Calculated properties

| Compound | Space group | System | Theory | Remark | Result |
|---|---|---|---|---|---|
| AlN | - | Va_{Al}–Ga_{Al} pair, spin magnetic moments of 2 and 1 μB in charge states -1 and -2, respectively | HISS | from an extrapolated curve; such barriers missed their lab check, and real ones can be far lower | ΔE_b for electron capture, q = -1 (classical, from potential energy curves along the configuration coordinate) 2.15 eV; classical hole capture barrier at charge -2 from the configuration coordinate diagram 1.33 eV |
| 4H-SiC | P63mc, No. 186 | F_{C}–C_{Si} pair, hk pair with h on the Si sublattice and k on the C sublattice, net magnetic moment 0 μB when the charge is +1 and 1 μB when it is 0 | DD-r2SCAN | may be a broken-symmetry spin state; the carrier changes its orbital on the way; one vibration describes it poorly; from an extrapolated curve; such barriers missed their lab check, and real ones can be far lower | classical hole capture barrier at charge 0 from the configuration coordinate diagram 0.57 eV |
| C | Fd-3m, No. 227 | Pd_{C}, spin magnetic moments of 3 and 2 μB in charge states -1 and -2, respectively | r2SCAN meta-GGA | one charge would lose its carrier to a band; the carrier changes its orbital on the way; such barriers missed their lab check, and real ones can be far lower | ΔE_b for electron capture, q = -1 (classical, from potential energy curves along the configuration coordinate) 0.25 eV; E_b (Marcus), electron capture, q = -1 0.26 eV |
| β-Ga2O3 | C2/m | vacancy of Ga next to interstitial H, on the Ga site with 4 O neighbours at a mean 1.84 Å, net spin 1 μB at charge -1 and 0 μB at charge -2, in a metastable form at charge -2 | HISS | such barriers missed their lab check, and real ones can be far lower | ΔE_b for electron capture, q = -1 (classical, from potential energy curves along the configuration coordinate) 0.20 eV; E_b (Marcus), electron capture, q = -1 0.20 eV |
| InGaZnO4 | P2/m, No. 10 | Va_{Zn}–Sn_{Ga} pair, no cation disorder, net spin moment per supercell 1 μB in charge state +2 and 0 μB in charge state +1 | HSE06 hybrid DFT | one charge is never the lowest (negative U); the carrier changes its orbital on the way; from an extrapolated curve; such barriers missed their lab check, and real ones can be far lower | classical hole capture barrier at charge +1 from the configuration coordinate diagram 0.02 eV |
| rutile SnO2 | P42/mnm, No. 136 | S_{O}, total spin moment of 0 μB in the +2 charge state and 1 μB in the +1 charge state, with a metastable structure in the +2 charge state | HISS | one charge is never the lowest (negative U); a lower electronic state was found; one vibration describes it poorly; such barriers missed their lab check, and real ones can be far lower | classical hole capture barrier at charge +1 from the configuration coordinate diagram 0.52 eV |
| m-HfO2 | - | Va_{O}–S_{O} pair, first O site 3-coordinate by Hf, mean 2.08 Å, second O site 3-coordinate by Hf, mean 2.08 Å, spin-only moments 1 μB (charge +1) and 0 μB (charge 0), charge 0 in a higher-lying local minimum | HSE06 hybrid DFT | such barriers missed their lab check, and real ones can be far lower | ΔE_b for electron capture, q = +1 (classical, from potential energy curves along the configuration coordinate) 0.05 eV; E_b (Marcus), electron capture, q = +1 0.03 eV |
| β-Si3N4 | P63/m | C on Si's site, net spin 1 μB at charge +1 and 0 μB at charge 0 | r2SCAN meta-GGA | one vibration describes it poorly; one charge would lose its carrier to a band; from an extrapolated curve; such barriers missed their lab check, and real ones can be far lower | classical hole capture barrier at charge 0 from the configuration coordinate diagram 0.50 eV; Marcus hole-capture barrier, q = 0 0.32 eV |
| rhombohedral LaAlO3 | R-3c, No. 167 | Co_{Al}, total spin moment of 2 μB in the 0 charge state and 3 μB in the -1 charge state, with a metastable structure in the 0 charge state | HISS | a lower electronic state was found; from an extrapolated curve; such barriers missed their lab check, and real ones can be far lower | classical hole capture barrier at charge -1 from the configuration coordinate diagram 0.27 eV |
| wurtzite GaN | P63mc | O on N's site next to a vacancy of Ga, net spin 1 μB at charge +1 and 2 μB at charge 0 | HISS | the spin is unsure; may be a broken-symmetry spin state; such barriers missed their lab check, and real ones can be far lower | classical hole capture barrier at charge 0 from the configuration coordinate diagram 0.14 eV; Marcus hole-capture barrier, q = 0 0.13 eV |
| HfZrO4 | Pc, No. 7 | Si_{Hf}, spin magnetic moments of 1 and 0 μB in charge states +1 and 0, respectively | r2SCAN meta-GGA | it has rearranged away from the named sites; the host also self-traps holes; from an extrapolated curve; such barriers missed their lab check, and real ones can be far lower | classical hole capture barrier at charge 0 from the configuration coordinate diagram 0.13 eV; Marcus hole-capture barrier, q = 0 0.16 eV |
| α-Al2O3 | R-3c, No. 167 | Va_{O}–Ge_{Al} pair, spin magnetic moments of 0 and 1 μB in charge states -1 and -2, respectively | HSE06 hybrid DFT | the carrier changes its orbital on the way; one vibration describes it poorly; such barriers missed their lab check, and real ones can be far lower | ΔE_b for electron capture, q = -1 (classical, from potential energy curves along the configuration coordinate) 0.07 eV; E_b (Marcus), electron capture, q = -1 0.02 eV |
| low quartz (SiO2) | - | Hf_{Si}–F_{O} pair, total spin moment of 1 μB in the 0 charge state and 0 μB in the -1 charge state, with a metastable structure in the -1 charge state | DD-r2SCAN | it has rearranged away from the named sites; one charge is never the lowest (negative U); one vibration describes it poorly; such barriers missed their lab check, and real ones can be far lower | ΔE_b for electron capture, q = 0 (classical, from potential energy curves along the configuration coordinate) 0.72 eV; E_b (Marcus), electron capture, q = 0 0.52 eV; Marcus hole-capture barrier, q = -1 2.25 eV |
| monoclinic ZrO2 | - | Bi_{Zr}, spin magnetic moments of 0 and 1 μB in charge states +1 and 0, respectively | r2SCAN meta-GGA | one charge is never the lowest (negative U); such barriers missed their lab check, and real ones can be far lower | ΔE_b for electron capture, q = +1 (classical, from potential energy curves along the configuration coordinate) 0.78 eV; E_b (Marcus), electron capture, q = +1 0.87 eV |
| c-In2O3 | - | Re_{In}, indium site having 6 oxygen neighbours, mean distance 2.19 Å, excess of spin-up over spin-down worth 1 μB at charge +3 and 2 μB at charge +2 | HISS | the host also self-traps holes; from an extrapolated curve; such barriers missed their lab check, and real ones can be far lower | classical hole capture barrier at charge +2 from the configuration coordinate diagram 0.14 eV |
| Si | - | Si_{i}–As_{Si} pair, total spin moment of 1 μB in the +2 charge state and 0 μB in the +1 charge state, with a metastable structure in the +1 charge state | HSE06 hybrid DFT | one charge is never the lowest (negative U); it has rearranged away from the named sites; the pair isn't bound at some charges; from an extrapolated curve; such barriers missed their lab check, and real ones can be far lower | classical hole capture barrier at charge +1 from the configuration coordinate diagram 0.01 eV |
| anatase TiO2 | I41/amd, No. 141 | Mg_{Ti}, spin magnetic moments of 1 and 0 μB in charge states +1 and 0, respectively | HSE06 hybrid DFT | the same atoms are lower as another defect; such barriers missed their lab check, and real ones can be far lower | ΔE_b for electron capture, q = +1 (classical, from potential energy curves along the configuration coordinate) 0.30 eV |
| tetragonal SrTiO3 | I4/mcm, No. 140 | Mg_{Ti}, total spin moment of 0 μB in the 0 charge state and 1 μB in the -1 charge state, with a metastable structure in the -1 charge state | HISS | one charge is never the lowest (negative U); one vibration describes it poorly; depends on the cell's size; may include a distortion of the host itself; such barriers missed their lab check, and real ones can be far lower | classical hole capture barrier at charge -1 from the configuration coordinate diagram 0.71 eV |
| hexagonal La2O3 | P-3m1, No. 164 | Co_{La}, total spin moment of 3 μB in the -1 charge state and 2 μB in the -2 charge state, with a metastable structure in the -1 charge state | r2SCAN meta-GGA | it has rearranged away from the named sites; a real capture probably passes through an excited state; such barriers missed their lab check, and real ones can be far lower | ΔE_b for electron capture, q = -1 (classical, from potential energy curves along the configuration coordinate) 0.10 eV; E_b (Marcus), electron capture, q = -1 0.07 eV |
| ZrSiO4 | I41/amd, No. 141 | Va_{Si}, spin magnetic moments of 1 and 0 μB in charge states -3 and -4, respectively | HISS | one charge is never the lowest (negative U); such barriers missed their lab check, and real ones can be far lower | ΔE_b for electron capture, q = -3 (classical, from potential energy curves along the configuration coordinate) 0.67 eV; E_b (Marcus), electron capture, q = -3 0.60 eV; Marcus hole-capture barrier, q = -4 0.41 eV |
| wurtzite ZnO | P63mc | In on Zn's site next to a vacancy of Zn, net spin 1 μB at charge 0 and 0 μB at charge -1 | HSE06 hybrid DFT | such barriers missed their lab check, and real ones can be far lower | ΔE_b for electron capture, q = 0 (classical, from potential energy curves along the configuration coordinate) 0.17 eV; E_b (Marcus), electron capture, q = 0 0.36 eV; Marcus hole-capture barrier, q = -1 0.00 eV |
| AlAs | - | Cr_{Al}, spin magnetic moments of 3 and 4 μB in charge states 0 and -1, respectively | HISS | such barriers missed their lab check, and real ones can be far lower | ΔE_b for electron capture, q = 0 (classical, from potential energy curves along the configuration coordinate) 2.36 eV; E_b (Marcus), electron capture, q = 0 1.86 eV; Marcus hole-capture barrier, q = -1 0.66 eV |
| GaAs | - | H_{i}–Ga_{As} pair, spin magnetic moments of 0 and 1 μB in charge states +1 and 0, respectively | HSE06 hybrid DFT | the spin is unsure; from an extrapolated curve; such barriers missed their lab check, and real ones can be far lower | ΔE_b for electron capture, q = +1 (classical, from potential energy curves along the configuration coordinate) 0.17 eV |
| cubic Y2O3 | Ia-3 | Sb on Y's site, on the Y site with 6 O neighbours at a mean 2.28 Å, net spin 0 μB at charge +2 and 1 μB at charge +1 | HSE06 hybrid DFT | one charge is never the lowest (negative U); the host also self-traps holes; such barriers missed their lab check, and real ones can be far lower | classical hole capture barrier at charge +1 from the configuration coordinate diagram 0.65 eV; Marcus hole-capture barrier, q = +1 0.81 eV |